Calculated properties

1. ZnFeRhO₄(001) surface in Imma: r2SCAN+U (remark: may be polar) surface energy per unit area 1.59 J/m²
2. Ni₇Ge₄(101) surface in Imm2, spin polarisation off: r2SCAN surface energy per unit area 1.60 J/m²
3. P₄S₁₀ (tetraphosphorus decasulfide) in P1̄, (111̄) surface: r2SCAN+D4 surface energy per unit area 0.11 J/m²
4. Sr2Cu6P5 in I4/mmm, (107) surface: r2SCAN surface energy per unit area 0.59 J/m²
5. Li₅PS(101) surface in P4/mmm: r2SCAN (remark: may be polar) surface energy per unit area 0.67 J/m²
6. NaTlS₃(001) surface in Cmc2₁: r2SCAN+rVV10 surface energy per unit area 0.33 J/m²
7. Rh₃Ge(112) surface in I4/mcm: r2SCAN surface energy per unit area 2.08 J/m²
8. TlFeF₆(011̄5) surface in R3̄: r2SCAN+U surface energy per unit area 0.52 J/m²